Calculated properties

According to DFT-r2SCAN, a N_O center in bixbyite lanthanum oxide (remark: this charge state isn't settled) has a shortest N–La bond length, q = 0 of 2.44 Å, a nitrogen displacement from the lattice site in the 0 charge state of 0.09 Å, a shortest N–La bond length, q = -1 of 2.38 Å and a nitrogen displacement from the lattice site in the -1 charge state of 0.02 Å.